{"formula": "reaction Ni(CH2CHCH2)(Cp)* + H* → Ni(Cp)* + CH3CHCH2* on Ni(111)", "xc": "harmonic transition-state theory on rev-vdW-DF2", "remark": "this method missed its lab check on barriers; the path may rise further; a much lower path may exist; only an estimate, as no saddle converged", "log10 of the forward rate constant in s⁻¹ (200 °C, per site at unit coverages)": -0.4, "log10 of the forward rate constant in s⁻¹ (300 °C, per site at unit coverages)": 1.8, "log10 of the forward rate constant in s⁻¹ (400 °C, per site at unit coverages)": 3.4, "log10 of the backward rate constant in s⁻¹ (300 °C, per site at unit coverages)": -8.3}
{"formula": "tetragonal MoSi2(112) slab with Si termination and a SiH adsorbate layer", "case": "surface cell area 1.24 nm²", "xc": "optB88-vdW//rev-vdW-DF2", "remark": "not checked against measurements; the surface itself rearranges; at best metastable in rev-vdW-DF2", "mean formation energy per adsorbate (12.1 per nm², against SiH4(g) and H2(g)) [eV]": -0.04, "mean formation energy per adsorbate (12.9 per nm², against SiH4(g) and H2(g)) [eV]": -0.01}
{"formula": "amorphous In-Ga-Zn oxide (In:Ga:Zn = 1:2:1)", "case": "O atom (bonded to 1 In and 2 Ga at 1.83 to 2.06 Å), defect-free, quenched sample 1", "xc": "HSE06 on r2SCAN geometries", "remark": "such values missed their lab check; a learned potential made the glass", "quadrupole coupling C_Q of ¹⁷O [MHz]": 5.95}
{"formula": "monoclinic hafnium oxide", "case": "substitutional Fe on the Hf site (Fe_Hf), charge 0, spin 2, about C1 symmetry, nucleus: Hf with 7 O at 2.04 to 2.23 Å, 3.13 Å from the atom with the most spin", "xc": "HSE06", "remark": "the ground state is unsure", "net spin on the atom (in its Voronoi cell) [electrons]": 0.002}
{"formula": "Ru(0001)-(2×2) with 0.25 ML of O in hcp sites", "case": "C atom (bonded to 3 H and N; one of 3 alike) of intact adsorbed NMe3, at a coverage of 0.99/nm²", "xc": "r2SCAN+rVV10", "shortest bond length C-H [Å]": 1.09, "longest bond length C-H [Å]": 1.10, "bond length C-N [Å]": 1.48, "height above the adsorbate-free surface's top heavy atom [Å]": 1.9}
{"formula": "Si44N62H26 model of a-SiN:H with 20% hydrogen content", "case": "one CO molecule", "xc": "rev-vdW-DF2 on r2SCAN+rVV10 geometries", "remark": "not checked against measurements; the glass is a bond-switching model; for the intact gas, which may also react with the glass", "solution energy at the lowest site (from the free gas, negative if bound, median over 5 cells) [eV]": 0.04}
{"formula": "amorphous ZrO2 sandwiched between two Pt(111) electrodes", "case": "Zr atom (bonded to 4 O at 1.93 to 2.14 Å and 2 Pt at 2.78 to 2.93 Å; 2.3 Å into the amorphous ZrO2 from the electrode's outer plane) in a stack", "xc": "PBEsol ΔSCF on r2SCAN geometries", "remark": "atoms' shifts narrowly missed their lab check; one small model of the interface; the shift's zero is unsure by a few tenths of an eV", "core-level Zr 3d binding-energy shift (relative to the mean line 3 to 5.5 Å from the metal in the amorphous ZrO2) [eV]": -0.62, "initial-state part of the Zr 3d shift (relative to the mean line 3 to 5.5 Å from the metal in the amorphous ZrO2) [eV]": -0.27, "final-state (screening) part of the Zr 3d shift (relative to the mean line 3 to 5.5 Å from the metal in the amorphous ZrO2) [eV]": -0.35}
{"formula": "P-doped silica glass (PSG, atomic P/Si = 1/8, Si32P4O74 supercell)", "case": "reaction Si-O + H2O → Si-OH + H-O of one molecule with one Si-O bond, scission of a representative 1.62 Å bond, with 4 O around the attacked silicon and 2 Si subtending 148° at the leaving oxygen", "xc": "transition-state theory on r2SCAN+rVV10", "remark": "not checked against measurements; the glass is a bond-switching model; no tunnelling or back reaction", "log10 of the prefactor in s⁻¹ (including the zero-point term, 900 °C)": 12.5}
{"formula": "indium zinc oxide (amorphous, 1 In per 1 Zn)", "case": "O atom (bonded to 2 In and 2 Zn; 3.74 Å from the defect) at an O vacancy (charge +2; the missing O was bonded to 3 In; nearest metals In at 1.9 Å, In at 2.1 Å, In at 2.6 Å, Zn at 2.9 Å and Zn at 3.3 Å)", "xc": "LAK on r2SCAN geometries", "remark": "such values missed their lab check; a learned potential made the glass", "quadrupole coupling C_Q of ¹⁷O [MHz]": -1.51}
{"formula": "SiH3Cl adsorbed on Ni-terminated δ-Ni2Si(100) (axes b < a < c)", "xc": "optB88-vdW//rev-vdW-DF2", "remark": "the same calculation in rev-vdW-DF2 missed its lab check on binding energies", "harmonic free energy of adsorption at 10 Pa (200 °C) [eV]": -0.47, "harmonic free energy of adsorption at 10 Pa (300 °C) [eV]": -0.21, "harmonic free energy of adsorption at 10 Pa (400 °C) [eV]": 0.04}
{"formula": "NH2/NH-terminated amorphous Si3N4 (4.3 NH2/nm², 4.3 NH/nm²)", "case": "reaction RuO4 → RuO4* (in which the surface's Si-N bond parts) at a full inhibitor layer of benzenethiol (bound by PhSH + NH2* → C6H5S* + NH3; 3.4 per nm²), less one molecule per cell,, 1.16 nm² supercell", "xc": "r2SCAN+rVV10", "remark": "not checked against measurements; its edge-sharing tetrahedra may be unusually reactive; one patch of a glass that a learned potential made; other bonds change too; the slab has a lower form", "reaction energy (from the separated reactants to the adsorbed products) [eV]": 0.51}
{"formula": "low-density a-InGaZnO4 (ρ = 4.75 g/cm³)", "case": "O atom (bonded to 1 Ga and 2 Zn at 1.81 to 1.91 Å), quenched structure 1, no defects", "xc": "LAK on r2SCAN geometries", "remark": "such values missed their lab check; a learned potential made the glass", "quadrupole coupling C_Q of ¹⁷O [MHz]": 5.08}
{"formula": "alpha-quartz silica", "sg": "P3221", "case": "substitutional Al on the Si site next to a H interstitial (Al_Si–H_i), charge 0, atom: O with 1 H at 0.98 Å, 1 Si at 1.69 Å and 1 Al at 1.89 Å, 1.0 Å from the defect", "xc": "PBEsol ΔSCF on r2SCAN geometries", "remark": "such values missed their lab check", "core-level O 1s binding-energy shift (relative to the perfect crystal) [eV]": 1.94}
{"formula": "W(110)/m-HfO2(010)/W(110) stack with 5.6 extra O atoms per nm²", "case": "O atom (bonded to 1 Al at 1.87 Å, 2 Hf at 2.06 to 2.15 Å and 1 W at 2.59 Å; bonded to the added Al; 1.7 Å into the monoclinic HfO2(010) from the electrode's outer plane) at Al on W's site (in the electrode's outer plane) in a stack", "xc": "PBEsol ΔSCF on r2SCAN geometries", "remark": "atoms' shifts narrowly missed their lab check; one small model of the interface; the oxide's binding energies are probably too high", "core-level O 1s binding energy (from the Fermi level, calibrated to one measured line) [eV]": 530.93}
{"formula": "amorphous In-Ga oxide (In:Ga = 1:5)", "case": "O atom (neighbours Ga at 1.86 Å (which has 4 O), Ga at 1.93 Å (4 O), Ga at 1.94 Å (4 O); 2.1 Å from the defect) at an O vacancy (charge +2; the missing O was bonded to 3 Ga; nearest metals Ga at 2.0 Å, Ga at 2.2 Å, Ga at 2.3 Å, Ga at 3.2 Å and Ga at 3.9 Å)", "xc": "HSE06 on r2SCAN geometries", "remark": "such values missed their lab check; a learned potential made the glass", "quadrupole coupling C_Q of ¹⁷O [MHz]": 6.43, "field-gradient asymmetry η": 0.43}
{"formula": "parallel-aligned 2L InSe under interlayer sliding from AbbA-BccB to AbbA-CaaC stacking", "case": "compressive normal stress of 2 GPa across the layers, letters run bottom to top, capital letters denote anions", "xc": "LDA", "remark": "not checked against measurements", "energy of a shear domain wall (Frenkel-Kontorova model) [eV/nm]": 0.994, "energy of a tensile domain wall (Frenkel-Kontorova model) [eV/nm]": 1.664, "width of a tensile domain wall (Frenkel-Kontorova model) [nm]": 3.70}